Simulation summary

Within r2SCAN+D3(BJ)-ATM+SOC, BaScCuTe3 [P21/m, #11] (remark: doubtful: it includes the strain energy of another functional's geometry) is found to have a heat of formation of -1.35 eV atom⁻¹.
Sc2Pd3Al [P-3m1] was studied in PET-OMat-S (machine-learned potential), where its heat of formation equals -0.91 eV atom⁻¹.
Nb8ReWMo2 [C2/m, #12] was studied in r²SCAN (remark: doubtful: it includes the strain energy of another functional's geometry), where its heat of formation equals -0.14 eV atom⁻¹.
Within PET-OMat-S (machine-learned potential), Rb3K2CuAs2 [R-3m] is found to have a heat of formation of -0.31 eV atom⁻¹.
Within LDA, Zn2CdS3 [Cmc21, #36] (remark: doubtful: it includes the strain energy of another functional's geometry) is found to have a heat of formation of -0.84 eV atom⁻¹.
Within LDA, SrZnSb2 [I4/mmm, #139] (remark: doubtful: it includes the strain energy of another functional's geometry) is found to have a heat of formation of -0.57 eV atom⁻¹.
Within HSE, Hf4Ru3Ir [I4/mmm] (remark: doubtful: it includes the strain energy of another functional's geometry) is found to have a heat of formation of -1.00 eV atom⁻¹.
Within HSE, ordered Mg0.2Cd0.8O [I4/m, #87] is found to have a heat of formation of -1.35 eV atom⁻¹.